First-principles data

band alignment (HSE06, as a correction to r2SCAN+U+rVV10) run on Li2NiO3 (C2/m), (001) surface (remark: about 2.6 eV less on a face of like energy) finished: HSE06 CBO vs. InP at the lowest-energy facet = 2.52 eV